Si, pair made of substitutional aluminum and a cobalt interstitial
functional: hybrid DFT (HSE06)
remark: shallow levels aren't counted
only stable defect charge: 0 e